DFT results

the product complex of the gas-phase ligand exchange Rh(Me-amd)(CO)2 + SiH2Cl2 → RhCl(CO)2 + SiH2ClN(C(CH3)(NCH3))(CH3) (singlet; Me-amd: N,N'-dimethylacetamidinate) was studied in PBE0-D3(BJ)//ωB97X-D3(BJ) (remark: not checked against measurements), where its enthalpy at 298 K relative to the separated reactants equals -77.4 kJ/mol.

the reactant complex (RC) for AlF3 + (CH3)3CNH2 → Al((CH3)3CNH)F2 + HF (protolysis, gas phase) (calculated as a singlet) was studied in PW6B95-D3(BJ)//ωB97X-D3(BJ) (remark: not checked against measurements), where its enthalpy at 298 K relative to the separated reactants equals -187.0 kJ/mol.

the reactant complex of the gas-phase oxidative addition Rh(hfac)(CO) + SiH2Cl2 → RhH(SiHCl2)(hfac)(CO) (singlet; hfac: hexafluoroacetylacetonate) was studied in PW6B95-D3(BJ)//ωB97X-D3(BJ) (remark: not checked against measurements), where its enthalpy at 298 K relative to the separated reactants equals -106.5 kJ/mol.

an intermediate formed en route from IrCl(CO)3 and SiHCl3 to Ir(SiCl3)(CO)3 and HCl in the gas phase (singlet, containing the reactant's Ir–Cl bond and the product's Ir–Si bond but no other reacting bond) was studied in ωB97M-V//ωB97X-D3(BJ) (remark: not checked against measurements), where its enthalpy at 298 K relative to the separated reactants equals -85.9 kJ/mol.

an intermediate of the gas-phase ligand exchange Ir(EtCp)(cod) + AlH3 → IrH(cod) + AlH2(EtCp) (singlet, with both the old and the new bonds; cod: 1,5-cyclooctadiene) was studied in PW6B95-D3(BJ)//ωB97X-D3(BJ) (remark: not checked against measurements), where its enthalpy at 298 K relative to the separated reactants equals -60.3 kJ/mol.

Within PBE0-D3(BJ)//ωB97X-D3(BJ), the gas-phase adduct of Ti(OH)2Cl2 with H2O preceding protonolysis to Ti(OH)3Cl and HCl (calculated as a singlet) (remark: not checked against measurements) is found to have an enthalpy at 298 K relative to the separated reactants of -36.4 kJ/mol.

the reactant complex of the gas-phase abstraction Nb((CH3)3CN)(N(CH3)2)3 + CH3 → Nb(CH3C(CH2)(CH3)N)(N(CH3)2)3 + CH4 (multiplicity = 2) was studied in r²SCAN-D4//ωB97X-D3(BJ) (remark: not checked against measurements), where its enthalpy at 298 K relative to the separated reactants equals -4.5 kJ/mol.

Within r²SCAN-D4//ωB97X-D3(BJ), an intermediate in the gas-phase ligand-exchange reaction ZrF4 + SiH2Cl2 → ZrHF3 + SiHCl2F (total spin 0, having both the existing and the new bonds) (remark: not checked against measurements) is found to have an enthalpy at 298 K relative to the separated reactants of 61.0 kJ/mol.

Within ωB97M-V//ωB97X-D3(BJ), the complex of InH3 with AlH2(CH3) formed when InH2(CH3) and AlH3 exchange ligands in the gas phase (calculated as a singlet) (remark: not checked against measurements) is found to have an enthalpy at 298 K relative to the separated reactants of -136.7 kJ/mol.

the complex of Mo(C2H5)I3 with Zn(C2H5)I formed when MoI4 and Zn(C2H5)2 exchange ligands in the gas phase (S = 1) was studied in ωB97M-V//ωB97X-D3(BJ) (remark: not checked against measurements), where its enthalpy at 298 K relative to the separated reactants equals -147.2 kJ/mol.

Within PW6B95-D3(BJ)//ωB97X-D3(BJ), an intermediate of the gas-phase protolysis WH2Cp2 + PH3 → WH(PH2)Cp2 + H2 (singlet, whose only reacting bonds are the old W-H and the new W-P) (remark: not checked against measurements) is found to have an enthalpy at 298 K relative to the separated reactants of 170.3 kJ/mol.

Within ωB97M-V//ωB97X-D3(BJ), the reactant complex of the gas-phase oxidative addition Cu(acac) + HI → CuH(acac)I (singlet; acac: acetylacetonate) (remark: not checked against measurements) is found to have an enthalpy at 298 K relative to the separated reactants of -64.0 kJ/mol.

the pre-reaction complex of the gas-phase insertion SiHCl3 + GeH2 → GeH3SiCl3 (calculated as a singlet) was studied in PBE0-D3(BJ)//ωB97X-D3(BJ) (remark: not checked against measurements), where its enthalpy at 298 K relative to the separated reactants equals -33.4 kJ/mol.

Within PBE0-D3(BJ)//ωB97X-D3(BJ), the reactant complex of the gas-phase ligand exchange Pt(CH3)2(cod) + Al(CH3)2Cl → Pt(CH3)(cod)Cl + Al(CH3)3 (singlet; cod: 1,5-cyclooctadiene) (remark: not checked against measurements) is found to have an enthalpy at 298 K relative to the separated reactants of -62.8 kJ/mol.

an intermediate in the gas-phase ligand-exchange reaction Ta(CH3)Cl4 + Al(CH3)3 → Ta(CH3)2Cl3 + Al(CH3)2Cl (total spin 0, having both the existing and the new bonds) was studied in r²SCAN-D4//ωB97X-D3(BJ) (remark: not checked against measurements), where its enthalpy at 298 K relative to the separated reactants equals -53.5 kJ/mol.

the entrance-channel complex of the gas-phase PtF6 + BCl3 → PtClF5 + BCl2F exchange reaction (S = 1) was studied in ωB97M-V//ωB97X-D3(BJ) (remark: not checked against measurements; strong spin-orbit coupling is left out), where its enthalpy at 298 K relative to the separated reactants equals -124.3 kJ/mol.

Within ωB97M-V//ωB97X-D3(BJ), the product complex of the gas-phase protolysis Rh(OH)2F4 + H2O → Rh(OH)3F3 + HF (quartet) (remark: not checked against measurements) is found to have an enthalpy at 298 K relative to the separated reactants of -59.0 kJ/mol.

Within PW6B95-D3(BJ)//ωB97X-D3(BJ), the post-reaction complex of the gas-phase protolysis TiHCl3 + H2 → TiH2Cl2 + HCl (calculated as a singlet) (remark: not checked against measurements) is found to have an enthalpy at 298 K relative to the separated reactants of 161.7 kJ/mol.

Within r²SCAN-D4//ωB97X-D3(BJ), the product complex of the gas-phase protolysis Mo((CH3)3CN)2(N(CH3)2)2 + HCOOH → Mo((CH3)3CN)2(N(CH3)2)(HCOO) + HN(CH3)2 (calculated as a singlet) (remark: not checked against measurements) is found to have an enthalpy at 298 K relative to the separated reactants of -100.6 kJ/mol.

the entrance-channel complex of the gas-phase HfH3I + BH3 → HfH4 + BH2I exchange reaction (calculated as a singlet) was studied in r²SCAN-D4//ωB97X-D3(BJ) (remark: not checked against measurements), where its enthalpy at 298 K relative to the separated reactants equals -257.5 kJ/mol.

the reactant complex of the gas-phase protolysis Ti(OH)3F + H2O → Ti(OH)4 + HF (singlet) was studied in ωB97M-V//ωB97X-D3(BJ) (remark: not checked against measurements), where its enthalpy at 298 K relative to the separated reactants equals -36.4 kJ/mol.

the reactant complex of the gas-phase abstraction Rh(Me-amd)(CO)2 + CH3 → Rh(CH3NC(CH2)NCH3)(CO)2 + CH4 (doublet; Me-amd: N,N'-dimethylacetamidinate) was studied in r²SCAN-D4//ωB97X-D3(BJ) (remark: not checked against measurements), where its enthalpy at 298 K relative to the separated reactants equals -6.4 kJ/mol.

an intermediate of the gas-phase ligand exchange HfF4 + SnCl4 → HfClF3 + SnCl3F (singlet, with both the old and the new bonds) was studied in PW6B95-D3(BJ)//ωB97X-D3(BJ) (remark: not checked against measurements), where its enthalpy at 298 K relative to the separated reactants equals -29.4 kJ/mol.

Within ωB97M-V//ωB97X-D3(BJ), the RhCl3···Si2Cl6 precursor complex on the gas-phase silylation pathway to Rh(SiCl3)Cl2 + SiCl4 (calculated as a singlet) (remark: not checked against measurements; a ground state's spin is unsure) is found to have an enthalpy at 298 K relative to the separated reactants of -75.7 kJ/mol.